Q: What does a mean-field microkinetic model on rev-vdW-DF2 (worse than guessing on published processes) give for TiF4/SiH4/H2 thermal ALD of TiSi2 on Si-terminated C49-TiSi2(021) (a < c < b setting) (doses: 10 Pa for 2 s then 100 Pa for 10 s then 100 Pa for 10 s, with 5 s purges) (remark: this model missed its lab check; some by-products' volatility is assumed; a dose's limit may be the assumed depth at some temperatures)?
A: The lower bound of the atomic layer deposition temperature window, scanned over 50–400 °C is 200 °C and the upper temperature limit of the ALD window (scanned from 50 to 400 °C) is 400 °C.

Task: estimate the result of a mean-field microkinetic model on r²SCAN+rVV10//rev-vdW-DF2 (worse than guessing on published processes) for the CpPtMe3 + H2 thermal ALD process for Pt on Pt(111) (doses: 10 Pa for 2 s then 100 Pa for 10 s, with 5 s purges) (remark: this model missed its lab check; the precursor already loosens a ligand as it lands; the model has no sink for the precursor's carbon, so any that stays limits growth; the window has gaps).
Answer: lower bound of the atomic layer deposition temperature window, scanned over 50–400 °C 125 °C

Task: estimate the result of a mean-field microkinetic model on optB88-vdW//rev-vdW-DF2 (worse than guessing on published processes) for thermal ALD of MoSi2 on Si-terminated hexagonal MoSi2(10-11) from MoCl4, then Si2H6 (doses: 10 Pa for 2 s then 100 Pa for 10 s, with 5 s purges) (remark: this model missed its lab check; some by-products' volatility is assumed; saturation is unsure, as dense layers rebuild the surface; a dose's limit may be the assumed depth at some temperatures).
Answer: lower bound of the atomic layer deposition temperature window, scanned over 50–400 °C 175 °C and upper temperature limit of the ALD window (scanned from 50 to 400 °C) 400 °C

Task: estimate the result of a mean-field microkinetic model on optB88-vdW//rev-vdW-DF2 (worse than guessing on published processes) for thermal ALD of Ru on the Ru(10-11) surface from bis(cyclopentadienyl)ruthenium and N2H4 (doses: 10 Pa for 2 s then 100 Pa for 10 s, with 5 s purges) (remark: this model missed its lab check; the model has no sink for the precursor's carbon, so any that stays limits growth).
Answer: lower bound of the atomic layer deposition temperature window, scanned over 50–400 °C 400 °C

Task: estimate the result of a mean-field microkinetic model on r²SCAN+rVV10//rev-vdW-DF2 (worse than guessing on published processes) for thermal atomic layer deposition of copper on Cu(111) from copper acetylacetonate (Cu(acac)2) and H2O2 (doses: 10 Pa for 2 s then 100 Pa for 10 s, with 5 s purges, acac: acetylacetonate) (remark: this model missed its lab check; the precursor already loosens a ligand as it lands; the model has no sink for the precursor's carbon, so any that stays limits growth; saturation is unsure, as dense layers rebuild the surface).
Answer: lower bound of the atomic layer deposition temperature window, scanned over 50–400 °C 250 °C

Q: What does a mean-field microkinetic model on optB88-vdW//rev-vdW-DF2 (worse than guessing on published processes) give for thermal ALD of ZrSi2 on Si-terminated ZrSi2(021) (axes c < a < b) from ZrBr4, then SiH4 (doses: 10 Pa for 2 s then 100 Pa for 10 s, with 5 s purges) (remark: this model missed its lab check; some by-products' volatility is assumed)?
A: The lower bound of the atomic layer deposition temperature window, scanned over 50–400 °C is 375 °C and the upper temperature limit of the ALD window (scanned from 50 to 400 °C) is 400 °C.